Simulation summary

Crystal	Symmetry	Case	Theory	Remark	Result
MnAgZnIn	P4mm	-	GGA-PBEsol	doubtful: it relaxed to a cell whose proportions differ from the given one's by over 8%	net magnetization 0.70 μ_B/atom
D022 NbGa₃	-	+0.8% uniaxial strain along [001]	r²SCAN	doubtful	direction-averaged ωp 2.152 eV; free-carrier plasma energy in the c direction 2.317 eV
PtAu₃	C2/m	+2.4% biaxial strain in the (001) plane, other dimensions held	SevenNet-l3i5 (machine-learned potential)	without LO-TO splitting	ω_max(Γ) 118 1/cm
In5GaAs4Sb2	C222	-	r²SCAN+rVV10	-	atomic volume 29.2 Å3/atom